First-principles data

surface step AlH(CH3)2Cl* + RuCl3* → Ru(CH3)Cl3* + AlH(CH3)Cl* on the aluminum-terminated (100) face of RuAl by rev-vdW-DF2 (remark: this method puts whole depositions too far uphill; a bond is so stretched that an adsorbate may be little more than its pieces) -> reaction energy at infinite separation of the adsorbed species -0.30 eV
amorphous In-Ga-Zn-O (In:Ga:Zn = 1:2:1), O atom (neighbours Ga at 1.96 Å (which has 5 O), In at 2.07 Å (5 O), In at 2.12 Å (6 O); 3.97 Å from the defect) at an O vacancy (charge 0; the missing O was bonded to 2 Ga and 1 Zn; nearest metals Zn at 1.6 Å, Ga at 1.6 Å, Ga at 1.6 Å, Ga at 3.1 Å and Ga at 3.3 Å) by r²SCAN ΔSCF (remark: not checked against measurements; a learned potential made the glass) -> O 1s binding energy relative to the average for oxygen in the defect-free film -0.84 eV
Pd2Si (dipalladium silicide) (P-62m), nitrogen interstitial defect, most stable site, N next to 2 Si, N taken from NH3 with release of H2 by RPBE on rescaled r²SCAN geometries (remark: not checked against measurements) -> solution energy without ZPE correction 3.05 eV, energy of dissolution (r2SCAN ZPVE included) 2.61 eV
acid hydrolysis of the Si–O bond in the SiO2 cluster model SiF3-OSi(OSiH3)3 by aqueous H3O⁺, 3 further explicit waters, etchant at 1 mol/L, associative path by r²SCAN-D4/SMD//B3LYP-D4 (remark: this method missed its lab check; the change with temperature is unreliable; probably too high, as the hydronium must stay beside the bond) -> log10 k (Eyring, per bond, k in s⁻¹, 80 °C, 1 M etchant) 1.5, log10 k (Eyring, per bond, k in s⁻¹, 160 °C, 1 M etchant) 1.4
wurtzite aluminium nitride (P6_3mc), beryllium-boron pair (Be_{Al}–B_{Al}), charge -1, C1 symmetry, local vibrational mode: the only one, in a phonon gap by RPBE at r²SCAN's lattice (remark: its lab check passed, but had no case like this) -> harmonic vibrational frequency 595 cm^-1
Ni3Si (Pm-3m), N trapped at a vacancy of Ni by RPBE on rescaled r²SCAN geometries (remark: not checked against measurements) -> log10 of the vacancy-to-host-atom ratio at which half of the nitrogen is trapped at 100 °C -12.1, log10 of the vacancy-to-host-atom ratio at which half of the nitrogen is trapped at 400 °C -7.2, log10 of the vacancy-to-host-atom ratio at which half of the nitrogen is trapped at 800 °C -4.9
gas-phase dissociative electron attachment e⁻ + Si(OH)(OEt)2 → Si(OEt)2⁻ + OH by r²SCAN-D4//ωB97X-D3(BJ) (remark: not checked against measurements) -> thermodynamic threshold energy at 0 K 3.57 eV
the reactant complex of the gas-phase abstraction Ir(EtCp)(cod) + CH3 → Ir(cyclo[CH2CH2CHCHCH2CHCHCH])(EtCp) + CH4, doublet; cod: 1,5-cyclooctadiene by ωB97M-V//ωB97X-D3(BJ) (remark: not checked against measurements) -> H_rel (298 K, separated reactants as zero) -6.9 kJ mol⁻¹
surface reaction SiHI2(ads) → SiI2(ads) + H(ads) on C49-TiSi2(021) with Si termination (lattice parameters a < c < b) by harmonic transition-state theory on r²SCAN+rVV10//rev-vdW-DF2 (remark: the same calculation in rev-vdW-DF2 missed its lab check on barriers; the surface itself rearranges; a lower path, on which other bonds change too, may exist) -> log10(kf/s⁻¹) at 200 °C 7.5, log10(kf/s⁻¹) at 300 °C 8.4, log10(kf/s⁻¹) at 400 °C 9.1
the gas-phase dissociative ionization e⁻ + MoCp(CO)3 → MoCp(CO)2⁺ + CO + 2 e⁻ by PBE0-D3(BJ)//ωB97X-D3(BJ) (remark: not checked against measurements; a ground state's spin is unsure) -> thermodynamic threshold energy at 0 K 9.12 eV
oxygen-deficient, lanthanum-doped HfO2 in the polar Pca21 structure (compensating vacancies on 1.56% of O sites, dopants on 6.25% of cation sites and filling adjacent cation layers one by one along the c axis), stress-free, Hf30La2O63 cell, uniform polarization reversal with the polar and spacer layers swapping roles by PBEsol (remark: not checked against measurements) -> polarization switching barrier 81.4 meV per formula unit, energy difference between the reversed and initial states at fixed dopant positions 13.4 meV per formula unit, Ps = ΔP/2 along the c axis 49.4 μC/cm²
amorphous In-Ga-Zn-O (In:Ga:Zn = 1:4:1), Ga atom (bonded to 4 O; 3.18 Å from the defect) at interstitial H (charge -1; as a hydroxyl; nearest metals Ga at 2.4 Å, Zn at 2.6 Å, In at 2.8 Å, In at 2.9 Å and Ga at 3.2 Å) by r2SCAN (remark: such values missed their lab check; a learned potential made the glass; metals trap two of the electrons, and in HSE06 such forms are almost never as stable as charge +1; the sign means little, as η is near 1) -> ⁷¹Ga NMR quadrupolar coupling parameter C_Q 12.3 MHz, η (EFG) 0.91
AlN (wurtzite), Mg content 8.33% and Zr content 8.33% of cation sites, stress-free, one quasi-random Al40Mg4Zr4N48 cell by LDA (remark: the same calculation in r2SCAN+rVV10 missed its lab check) -> high-frequency dielectric constant perpendicular to the c axis 4.90, high-frequency dielectric constant parallel to the c axis 5.18
unimolecular gas-phase decomposition of BCl(OH) to BCl + OH by B2GP-PLYP-D3(BJ)//ωB97X-D3(BJ) (remark: not checked against measurements) -> bond dissociation energy at 0 K 4.70 eV
cyclo[C(CHC)CHCCHCHCH]* + O* → cyclo[C(CHC)CCCHCHCH]* + OH* on Ru(0001) by rev-vdW-DF2 (remark: not checked against measurements) -> reaction energy at infinite separation of the adsorbed species 0.95 eV
TaN (tantalum mononitride) (P-6m2), WC-type structure, in tension along [10-10], other stresses relaxed by r2SCAN -> stiffness of the softest long-wavelength acoustic mode at a tensile strain of 17.5% 19.5 GPa
2-atom Ir cluster on CH3-covered Si(111) with full coverage of one CH3 on each top-layer Si atom, lowest form found, unreacted with the surface by r²SCAN+rVV10 (remark: this method missed its lab check; rests on an intact structure that is metastable against reacting with the surface) -> E_f/atom, referenced to the bulk metal 5.09 eV, E_bind per atom, free-atom reference (positive = stable) 2.49 eV
gas-phase dissociation CoCp(CO)2⁺ → CoCp(CO) + CO⁺ by ωB97M-V//ωB97X-D3(BJ) (remark: not checked against measurements; unsure, as CCSD(T) disagrees; the double hybrid and the other functionals disagree; may be wrong, to judge by measurements) -> 0 K dissociation energy 8.47 eV
aqueous etch step in which F⁻ breaks the Si-O bond of Si(OH)F2-OH, 3 further explicit waters, etchant at 1 mol/L, associative path by ωB97M-V/SMD//B3LYP-D4 (remark: this method missed its lab check) -> IM3 adduct electronic energy (vs. free reactants) -61.7 kJ mol⁻¹, electronic energy of TS4 (Si–O bond cleavage) relative to the separated reactants -56.4 kJ mol⁻¹
the gas-phase dissociation Mo(MeCp) → Mo + MeCp by r²SCAN-D4//ωB97X-D3(BJ) (remark: not checked against measurements) -> bond dissociation energy at 0 K 1.97 eV
amorphous SiCN:H with a hydrogen content of 39 at.% (simulation cell Si36N22C28H54), reaction Si-H + NH3 → Si-NH2 + H2 of one molecule with one Si-H bond, at one 1.47 Å bond picked as typical, with the attacked Si bonded to 1 H and 3 N, and the leaving H to 1 Si by r²SCAN on r²SCAN+rVV10 geometries (remark: barely checked against measurements; the glass is a bond-switching model; probably about 0.2 eV too low, to judge by coupled cluster on molecules) -> transition state energy ETS (referenced to the free gas and pristine glass) 1.96 eV, ΔE‡ relative to the molecule's lowest minimum beside the bond 2.22 eV
initially bare Mo(110), after adsorbing 14.3 Br per nm², 0.84 nm² cell by r²SCAN+rVV10 (remark: a rebuilt layer, which a real surface needn't reach; from a provisional projection) -> initial-state average ICOHP of the back bonds to Mo left unbroken, for surface Mo that gains 2 added Br neighbours -2.27 eV, bond-averaged ICOHP for intact back bonds from surface Mo with 2 added Br to neighboring Mo, after modification -2.11 eV
decomposition of adsorbed CH2NH to adsorbed CH2N and adsorbed H on silicon-terminated HfSi(210) (indexed with b < c < a) by rev-vdW-DF2 (remark: this method missed its lab check) -> transition-state energy relative to the adsorbed reactant 1.01 eV, transition-state energy referenced to the vapour-phase reactant -0.87 eV
a Ge dangling bond (backed by three Ge) near the interface of Al2O3 on Ge(001), 0.7 Å into the Ge from interface 1, the upper (001) face of Ge against Al2O3, total charge +1, reaction: Ge-H + H on an anion → bare Ge + H2 by r2SCAN (remark: one path at one site in one model; an end point may not be fully relaxed; the reactants have a lower arrangement; only H's modes are counted; not checked against measurements) -> zero-point energy correction to the forward activation energy, with hydrogen -0.132 eV, zero-point energy contribution to the forward reaction barrier for deuterium -0.093 eV, ΔE_ZPE,rev (H) 0.011 eV, ΔZPE‡_rev (D) 0.007 eV, ΔE_ZPE (reaction, H) -0.142 eV, ZPE correction to the reaction energy (D) -0.101 eV